Simulation summary

We ran r2SCAN+SOC on a neutral Ti vacancy in HfTi2AlN (space group Cmcm) (30-atom cell, from the pure elements) (remark: doubtful: it includes the strain energy of another functional's geometry) and found that its ΔEf is 3.51 eV. When a neutral Zn interstitial in MgLa2Zn3Al4 (space group P-4m2) (30-atom cell) is calculated with HSE06, the N(E) within ~0.4 eV of EF is 0.236 states/eV per atom. When the (0001) surface of GeSi5 (space group R32) (12.7 Å film, hydrogen-capped) is calculated with HSE06, the ionisation energy is 4.82 eV. When Cs4Rb4Se3Te (space group #107) is calculated with r2SCAN, the Debye temperature ΘD from the average sound velocity is 114.0 K. We ran PBEsol on a neutral Ga-on-Si antisite in PtGaSi (space group P4/nmm) (24-atom cell) and found that its N(E) within ~0.4 eV of EF is 0.343 states/eV per atom. We ran rSCAN on Cl substituting for Se (site 1 of 5) in Zn6Se5Te (space group P3m1) (20% Cl) (remark: doubtful) and found that its net μ_spin per cell is 0.412 Bohr magnetons and its largest local magnetic moment (spin contribution) is 0.135 Bohr magnetons. When K2Na2HgAs2 (space group R-3m) is calculated with r2SCAN, the effective mass of electrons is 0.26 mₑ. When a Pd-on-Al substitution in CsCl-type AlRu (1/16 substitution) is calculated with r2SCAN, the a-axis length is 2.989 Å, the mean dopant-site bond length (CN = 8) is 2.598 Å and the ΔV/V (per-atom volumes) is 0.650 %. We ran vdW-DF on TiPt3S3Te5 (space group Cm) and found that its N(E) within ~0.4 eV of EF is 0.262 states/eV per atom. When a film, in (100) orientation, of AgBS2 (slab thickness of about 13 Å, indexed in the ordered cell, S atoms nearest the surface replaced with Te) is calculated with LDA, the ionisation energy is 5.24 eV. When the (100) surface of In2GaP2As (space group I-4m2) (8.2 Å film) is calculated with HSEsol, the calculated Eg (direct) is 1.677 eV. We ran PBEsol on the (1 0 0) surface plane of MnPt2Ta (space group #139) (film thickness 3.9 Å) and found that its calculated band gap is 0.00 eV. When the (11-20) surface of NiAs-type MgTe (space group P63/mmc) (12.5 Å film) is calculated with HSE06, the γ_surf is 0.33 J/m². We ran PBE0 on a neutral Sb vacancy in Ba3NiSb2O9 (space group P-3m1) (30-atom cell) (remark: doubtful: the moment doesn't fit the electron count, so bands are partly filled on this k-mesh) and found that its calculated largest energy gap near the Fermi level is 1.077 eV, its calculated energy gap between occupied and unoccupied states is 0.000 eV, its net μ_spin per cell is 4.556 Bohr magnetons and its largest local magnetic moment (spin contribution) is 1.706 Bohr magnetons. When PS4Sc4 (space group #87) is calculated with MACE-MPA-0 (machine-learned potential), the wavenumber of the lowest-lying optical phonon at the Brillouin zone centre (negative if imaginary) is 119.6 cm⁻¹. When Al2BGaN4 (space group #82) is calculated with r2SCAN, the a-axis length is 4.229 Å, the lattice constant c is 8.379 Å, the volumetric mass density is 4.222 g/cm3, the mean nearest-neighbor separation is 1.729 Å and the minimum nearest-neighbour distance is 1.625 Å. We ran r2SCAN+rVV10 on Co substituting for Ni in Pd3Ni3In14 (space group R3m) (1 in 6) and found that its ΔE_sub is 0.82 eV. We ran HSE06 on the (001) surface of HfVO4 (space group P21/c) (4.9 Å film) and found that its ionisation energy is 7.43 eV. We ran r2SCAN on a neutral Pd vacancy (next to 8 Pd and 4 Y) in LaYPd6 (space group P4/mmm) (32-atom cell) and found that its N(E) within ~0.4 eV of EF is 0.311 states/eV per atom. We ran MACE-MPA-0 (machine-learned potential) on a N-on-S substitution in AuGaS2 (space group #166) (1/14 substitution) and found that its ΔE_sub is 1.78 eV. We ran r2SCAN on the (100) surface of Ti3GaAl2 (space group C2/m) (12.6 Å film) and found that its mean nearest-neighbor separation is 2.767 Å, its slab thickness d between the centres of the outermost atoms is 11.38 Å and its minimum nearest-neighbour distance is 2.717 Å. When BaLa2S5Zn (space group #140) is calculated with HSE06, the calculated largest energy gap near the Fermi level is 2.293 eV and the calculated energy gap between occupied and unoccupied states is 2.293 eV. We ran AM05 on a (100) film of Pd2Au6Al (about 14 Å thick (on the ordered crystal's own axes), with Ag for the outermost Au) and found that its N(E) within ~0.2 eV of EF is 0.326 states/eV per atom. When FeAsSe (space group P21/c) is calculated with PBEsol, the E_form is -0.44 eV/atom. When the (1 1 0) surface plane of Al2BiSb (space group #122) (film thickness 17.7 Å) is calculated with r2SCAN, the ionisation energy is 4.76 eV. We ran HSE06 on neutral interstitial B in CaTl3 (space group #221) (Ca-rich environment, 32 atoms per supercell) (remark: doubtful: it includes the strain energy of another functional's geometry) and found that its ΔEf is 2.53 eV. When Sb substituting for Ge (site 1 of 2) in MgZnGe3O8 (space group Cm) (8.33% Sb) is calculated with HSE06, the calculated largest energy gap near the Fermi level is 3.942 eV and the calculated energy gap between occupied and unoccupied states is 0.000 eV. When the (0 1 0) surface plane of AuGaSe2 (space group #33) (film thickness 12.8 Å) is calculated with PBEsol, the γ_surf is 0.20 J/m². When the (100) surface of Ta6Ru5Rh (space group C2/m) (18.7 Å film) is calculated with PBEsol, the N(E) within ~0.2 eV of EF is 0.778 states/eV per atom. We ran PET-OMat-S (machine-learned potential) on As2Ba4CsRb3Sb2 (space group #107) and found that its E_form is -0.72 eV/atom. When neutral interstitial H in F6TaTl (space group #148) (32-atom simulation cell) is calculated with PBEsol, the calculated largest energy gap near the Fermi level is 4.737 eV and the calculated energy gap between occupied and unoccupied states is 0.000 eV. We ran WC on a Cl-on-Te substitution in Ag2S3SnTeZn (space group #1) (1/5 substitution) (remark: doubtful: it includes the strain energy of another functional's geometry) and found that its ΔE_sub is -1.40 eV.